Computed values

formula, system, functional, remark, result
amorphous Ga-Zn oxide (Ga:Zn = 1:1), "O atom (bonded to 2 Ga and 1 Zn; 3.11 Å from the defect) at an O vacancy (charge +2; the missing O was bonded to 2 Ga and 1 Zn; nearest metals Ga at 3.0 Å, Zn at 3.0 Å, Ga at 3.0 Å, Ga at 3.0 Å and Ga at 3.7 Å)", HSE06 on r2SCAN geometries, such values missed their lab check; a learned potential made the glass; includes a lasting rearrangement of the glass, ¹⁷O NMR quadrupolar coupling parameter C_Q 5.22 MHz
amorphous oxide of Ga and Zn in the atomic ratio 1:5, "O atom (bonded to 2 Ga and 1 Zn; 2.77 Å from the defect) at interstitial H (charge +1; as a hydroxyl; nearest metals Zn at 2.6 Å, Zn at 2.6 Å, Zn at 2.7 Å, Zn at 3.1 Å and Ga at 3.4 Å)", r²SCAN, such values missed their lab check; a learned potential made the glass; includes a lasting rearrangement of the glass, ¹⁷O NMR quadrupolar coupling parameter C_Q 5.02 MHz; η (EFG) 0.85
am-In2O3, "O atom (bonded to 4 In at 2.09 to 2.27 Å) (the lower in coupling of 2 such), defect-free, quenched sample 7", r²SCAN, such values missed their lab check; a learned potential made the glass, ¹⁷O NMR quadrupolar coupling parameter C_Q -1.91 MHz; η (EFG) 0.43
amorphous oxide of In and Zn in the atomic ratio 1:2, "O atom (neighbours Zn at 1.92 Å (which has 4 O), Zn at 1.97 Å (4 O), Zn at 1.99 Å (4 O), In at 2.22 Å (6 O); 3.55 Å from the defect) at an O vacancy (charge 0; the missing O was bonded to 4 Zn; nearest metals Zn at 1.6 Å, Zn at 1.7 Å, Zn at 1.8 Å, Zn at 2.4 Å and Zn at 3.4 Å)", HSE06 on r2SCAN geometries, "such values missed their lab check; a learned potential made the glass; the sign means little, as η is near 1", ¹⁷O NMR quadrupolar coupling parameter C_Q -1.44 MHz; η (EFG) 0.99
am-InGaZnO4, "O atom (bonded to 2 In and 1 Ga; 3.47 Å from the defect) at an O vacancy (charge +2; the missing O was bonded to 3 In; nearest metals In at 2.1 Å, In at 2.2 Å, In at 2.4 Å, Ga at 3.2 Å and In at 3.3 Å)", r²SCAN, such values missed their lab check; a learned potential made the glass, ¹⁷O NMR quadrupolar coupling parameter C_Q 4.39 MHz; η (EFG) 0.13
"amorphous multicomponent oxide with In, Ga and Zn cations in a mole ratio of 10:1:1", "O atom (bonded to 2 In and 1 Zn; to 3 In and 1 Zn without the defect; 3.35 Å from the defect) at interstitial H (charge -1; as a hydroxyl; nearest metals Ga at 2.4 Å, In at 2.6 Å, In at 2.7 Å, In at 2.7 Å and In at 3.2 Å)", LAK on r2SCAN geometries, "such values missed their lab check; a learned potential made the glass; metals trap two of the electrons, and in HSE06 such forms are almost never as stable as charge +1; includes a lasting rearrangement of the glass", ¹⁷O NMR quadrupolar coupling parameter C_Q 4.52 MHz
amorphous In-Ga-Zn oxide (In:Ga:Zn = 1:1:4), "O atom (bonded to 1 In, 1 Ga and 1 Zn; 2.97 Å from the defect) at an O vacancy (charge +2; the missing O was bonded to 1 In, 1 Ga and 2 Zn; nearest metals Zn at 2.6 Å, In at 2.6 Å, Ga at 2.7 Å, Zn at 2.8 Å and Ga at 3.2 Å)", HSE06 on r2SCAN geometries, such values missed their lab check; a learned potential made the glass, ¹⁷O NMR quadrupolar coupling parameter C_Q 4.73 MHz
amorphous In-Zn oxide (In:Zn = 5:1), "O atom (bonded to 4 In at 2.05 to 2.30 Å), defect-free, quenched sample 3", r²SCAN, such values missed their lab check; a learned potential made the glass, ¹⁷O NMR quadrupolar coupling parameter C_Q 2.23 MHz; η (EFG) 0.85
"amorphous multicomponent oxide with In, Ga and Zn cations in a mole ratio of 1:2:1", "O atom (bonded to 1 In, 2 Ga and 1 Zn; 3.41 Å from the defect) at an O vacancy (charge 0; the missing O was bonded to 1 In and 2 Ga; nearest metals Ga at 1.6 Å, In at 1.9 Å, Ga at 2.4 Å, Zn at 2.8 Å and In at 3.6 Å)", r²SCAN, such values missed their lab check; a learned potential made the glass, ¹⁷O NMR quadrupolar coupling parameter C_Q -2.76 MHz; η (EFG) 0.30
amorphous Ga-Zn oxide (Ga:Zn = 5:1), "O atom (bonded to 2 Ga and 2 Zn at 1.89 to 2.04 Å), defect-free, quenched sample 7", HSE06 on r2SCAN geometries, such values missed their lab check; a learned potential made the glass, ¹⁷O NMR quadrupolar coupling parameter C_Q 3.13 MHz
"amorphous multicomponent oxide with In, Ga and Zn cations in a mole ratio of 1:4:1", "O atom (bonded to 3 Ga; 3.34 Å from the defect) at interstitial H (charge -1; as H on metal; nearest metals Ga at 1.7 Å, Zn at 1.9 Å, Ga at 2.5 Å, Ga at 2.6 Å and Ga at 3.2 Å)", HSE06 on r2SCAN geometries, such values missed their lab check; a learned potential made the glass; usually not the lowest form at this charge, ¹⁷O NMR quadrupolar coupling parameter C_Q 6.80 MHz
amorphous oxide of In and Zn in the atomic ratio 2:1, "O atom (of a hydroxyl; neighbours Zn at 1.99 Å (which has 4 O), In at 2.30 Å (6 O), In at 2.46 Å (6 O); H at 0.983 Å; 0.98 Å from the defect) at interstitial H (charge +1; as a hydroxyl; nearest metals Zn at 2.4 Å, Zn at 2.6 Å, In at 2.7 Å, In at 2.9 Å and In at 2.9 Å)", LAK on r2SCAN geometries, such values missed their lab check; a learned potential made the glass, ¹⁷O NMR quadrupolar coupling parameter C_Q -5.55 MHz; η (EFG) 0.36
amorphous oxide of In and Ga in the atomic ratio 1:2, "O atom (bonded to 1 In and 2 Ga; 3.60 Å from the defect) at interstitial H (charge -1; as H on metal; nearest metals Ga at 1.6 Å, In at 2.5 Å, Ga at 2.7 Å, Ga at 2.8 Å and In at 3.5 Å)", r²SCAN, such values missed their lab check; a learned potential made the glass; usually not the lowest form at this charge; includes a lasting rearrangement of the glass, ¹⁷O NMR quadrupolar coupling parameter C_Q 4.81 MHz; η (EFG) 0.86
amorphous oxide of In and Ga in the atomic ratio 1:5, "O atom (bonded to 1 In and 2 Ga; 3.67 Å from the defect) at an O vacancy holding two H (charge +2; as one H on metal and a hydroxyl; the missing O was bonded to 3 Ga; nearest metals Ga at 1.9 Å, Ga at 2.2 Å, Ga at 2.3 Å, In at 3.5 Å and Ga at 3.7 Å)", HSE06 on r2SCAN geometries, such values missed their lab check; a learned potential made the glass, ¹⁷O NMR quadrupolar coupling parameter C_Q 5.60 MHz
"amorphous multicomponent oxide with In, Ga and Zn cations in a mole ratio of 3:2:1", "O atom (bonded to 1 In, 1 Ga and 1 Zn at 1.91 to 2.22 Å), defect-free, quenched sample 6", r²SCAN, such values missed their lab check; a learned potential made the glass, ¹⁷O NMR quadrupolar coupling parameter C_Q 3.99 MHz; η (EFG) 0.42
amorphous oxide of Ga and Zn in the atomic ratio 2:1, "O atom (bonded to 2 Ga and 1 Zn; 3.53 Å from the defect) at interstitial H (charge +1; as a hydroxyl; nearest metals Ga at 2.3 Å, Ga at 2.4 Å, Ga at 2.6 Å, Ga at 3.3 Å and Ga at 3.3 Å)", LAK on r2SCAN geometries, such values missed their lab check; a learned potential made the glass, ¹⁷O NMR quadrupolar coupling parameter C_Q 4.29 MHz
"amorphous multicomponent oxide with In, Ga and Zn cations in a mole ratio of 1:3:6", "O atom (bonded to 2 Ga and 2 Zn at 1.91 to 2.19 Å), defect-free, quenched sample 5", r²SCAN, such values missed their lab check; a learned potential made the glass, ¹⁷O NMR quadrupolar coupling parameter C_Q 3.64 MHz; η (EFG) 0.52
am-Ga2O3, "O atom (bonded to 3 Ga; 2.86 Å from the defect) (the higher in coupling of 2 such) at interstitial H (charge +1; as a hydroxyl; nearest metals Ga at 2.5 Å, Ga at 2.5 Å, Ga at 2.8 Å, Ga at 2.9 Å and Ga at 3.2 Å)", LAK on r2SCAN geometries, such values missed their lab check; a learned potential made the glass; includes a lasting rearrangement of the glass, ¹⁷O NMR quadrupolar coupling parameter C_Q 6.06 MHz
amorphous In-Ga-Zn oxide (In:Ga:Zn = 5:1:6), "O atom (bonded to 2 In and 2 Zn; 3.39 Å from the defect) at interstitial H (charge -1; as a hydroxyl; nearest metals Zn at 2.4 Å, Zn at 2.4 Å, Zn at 2.4 Å, Ga at 2.6 Å and In at 2.7 Å)", HSE06 on r2SCAN geometries, "such values missed their lab check; a learned potential made the glass; it may ionize in a larger cell; metals trap two of the electrons, and in HSE06 such forms are almost never as stable as charge +1; includes a lasting rearrangement of the glass", ¹⁷O NMR quadrupolar coupling parameter C_Q -2.49 MHz
amorphous oxide of In and Ga in the atomic ratio 1:1, "O atom (neighbours Ga at 1.92 Å (which has 4 O), In at 2.15 Å (5 O), In at 2.25 Å (6 O), In at 2.34 Å (6 O); 3.96 Å from the defect) at an O vacancy (charge +2; the missing O was bonded to 1 In and 2 Ga; nearest metals Ga at 2.1 Å, In at 2.3 Å, Ga at 2.4 Å, Ga at 3.0 Å and In at 3.5 Å)", HSE06 on r2SCAN geometries, such values missed their lab check; a learned potential made the glass, ¹⁷O NMR quadrupolar coupling parameter C_Q 4.00 MHz; η (EFG) 0.33
"amorphous multicomponent oxide with In, Ga and Zn cations in a mole ratio of 5:1:3", "O atom (bonded to 3 In and 1 Zn at 2.12 to 2.48 Å), defect-free, quenched sample 6", r²SCAN, such values missed their lab check; a learned potential made the glass, ¹⁷O NMR quadrupolar coupling parameter C_Q 2.94 MHz; η (EFG) 0.68
"amorphous multicomponent oxide with In, Ga and Zn cations in a mole ratio of 3:1:2", "O atom (bonded to 2 In and 1 Ga; 3.99 Å from the defect) at interstitial H (charge -1; as a hydroxyl; nearest metals Ga at 2.3 Å, Zn at 2.6 Å, In at 2.7 Å, Ga at 2.8 Å and In at 2.8 Å)", HSE06 on r2SCAN geometries, "such values missed their lab check; a learned potential made the glass; it may ionize in a larger cell; metals trap two of the electrons, and in HSE06 such forms are almost never as stable as charge +1", ¹⁷O NMR quadrupolar coupling parameter C_Q 4.28 MHz
"amorphous multicomponent oxide with In, Ga and Zn cations in a mole ratio of 1:1:2", "O atom (of a hydroxyl; neighbours Zn at 2.04 Å (which has 4 O), Zn at 2.07 Å (4 O), In at 2.36 Å (5 O); H at 0.966 Å; 0.97 Å from the defect) at an O vacancy holding two H (charge +2; as one H on metal and a hydroxyl; the missing O was bonded to 1 In, 1 Ga and 2 Zn; nearest metals Zn at 2.0 Å, Zn at 2.0 Å, In at 2.2 Å, Ga at 2.4 Å and Zn at 3.4 Å)", LAK on r2SCAN geometries, such values missed their lab check; a learned potential made the glass, ¹⁷O NMR quadrupolar coupling parameter C_Q -7.05 MHz; η (EFG) 0.25
"amorphous multicomponent oxide with In, Ga and Zn cations in a mole ratio of 2:1:3", "O atom (bonded to 2 In and 2 Zn; 3.37 Å from the defect) at an O vacancy holding two H (charge 0; as two H on metals; the missing O was bonded to 4 In; nearest metals In at 2.2 Å, In at 2.3 Å, In at 2.4 Å, In at 2.8 Å and Zn at 3.0 Å)", HSE06 on r2SCAN geometries, "such values missed their lab check; a learned potential made the glass; the sign means little, as η is near 1", ¹⁷O NMR quadrupolar coupling parameter C_Q -1.65 MHz
amorphous oxide of In and Ga in the atomic ratio 3:1, "O atom (bonded to 4 In at 2.14 to 2.25 Å), defect-free, quenched sample 5", r²SCAN, such values missed their lab check; a learned potential made the glass, ¹⁷O NMR quadrupolar coupling parameter C_Q -1.51 MHz; η (EFG) 0.22
"amorphous multicomponent oxide with In, Ga and Zn cations in a mole ratio of 1:3:2", "O atom (bonded to 2 Ga and 1 Zn at 1.81 to 1.94 Å), defect-free, quenched sample 8", HSE06 on r2SCAN geometries, such values missed their lab check; a learned potential made the glass, ¹⁷O NMR quadrupolar coupling parameter C_Q 5.88 MHz
amorphous oxide of In and Zn in the atomic ratio 1:1, "O atom (bonded to 2 In and 2 Zn; 3.73 Å from the defect) at interstitial H (charge -1; as a hydroxyl; nearest metals Zn at 2.3 Å, Zn at 2.5 Å, In at 2.8 Å, Zn at 3.3 Å and In at 3.3 Å)", r²SCAN, "such values missed their lab check; a learned potential made the glass; it may ionize in a larger cell; metals trap two of the electrons, and in HSE06 such forms are almost never as stable as charge +1", ¹⁷O NMR quadrupolar coupling parameter C_Q -3.02 MHz; η (EFG) 0.60
"amorphous multicomponent oxide with In, Ga and Zn cations in a mole ratio of 2:3:1", "O atom (bonded to 3 Ga; 3.62 Å from the defect) at an O vacancy holding one H (charge +1; as H on metal; the missing O was bonded to 1 In, 1 Ga and 1 Zn; nearest metals In at 1.7 Å, Zn at 2.1 Å, Ga at 2.4 Å, In at 3.2 Å and In at 3.4 Å)", HSE06 on r2SCAN geometries, such values missed their lab check; a learned potential made the glass; includes a lasting rearrangement of the glass, ¹⁷O NMR quadrupolar coupling parameter C_Q 6.22 MHz
"amorphous multicomponent oxide with In, Ga and Zn cations in a mole ratio of 2:2:1", "O atom (bonded to 1 In and 2 Ga; 2.73 Å from the defect) at interstitial H (charge -1; as a hydroxyl; nearest metals In at 2.6 Å, Ga at 2.7 Å, In at 2.8 Å, Ga at 2.8 Å and In at 2.8 Å)", HSE06 on r2SCAN geometries, "such values missed their lab check; a learned potential made the glass; metals trap two of the electrons, and in HSE06 such forms are almost never as stable as charge +1; includes a lasting rearrangement of the glass", ¹⁷O NMR quadrupolar coupling parameter C_Q 5.81 MHz
amorphous oxide of Ga and Zn in the atomic ratio 1:2, "O atom (bonded to 1 Ga and 2 Zn; 3.56 Å from the defect) at an O vacancy holding two H (charge +2; as one H on metal and a hydroxyl; the missing O was bonded to 1 Ga and 3 Zn; nearest metals Zn at 1.7 Å, Zn at 2.0 Å, Zn at 2.9 Å, Ga at 3.0 Å and Zn at 3.1 Å)", HSE06 on r2SCAN geometries, such values missed their lab check; a learned potential made the glass; includes a lasting rearrangement of the glass, ¹⁷O NMR quadrupolar coupling parameter C_Q 3.86 MHz
amorphous In-Ga-Zn oxide (In:Ga:Zn = 2:1:1), "O atom (bonded to 1 In, 1 Ga and 1 Zn; 3.01 Å from the defect) at an O vacancy with one H 3.1 Å away (charge -1; as H on metal; the missing O was bonded to 1 Ga and 2 Zn; the metals nearest to the vacant site are Zn at 1.6 Å, Ga at 1.6 Å, Zn at 2.2 Å, Zn at 2.6 Å and In at 3.3 Å)", HSE06 on r2SCAN geometries, "such values missed their lab check; a learned potential made the glass; the structure isn't a minimum in HSE06; it may ionize in a larger cell; metals trap two of the electrons, and in HSE06 such forms are almost never as stable as charge +1", ¹⁷O NMR quadrupolar coupling parameter C_Q 4.28 MHz
amorphous oxide of In and Ga in the atomic ratio 2:1, "O atom (bonded to 3 In at 2.08 to 2.24 Å), defect-free, quenched sample 4", r²SCAN, such values missed their lab check; a learned potential made the glass, ¹⁷O NMR quadrupolar coupling parameter C_Q 5.94 MHz; η (EFG) 0.57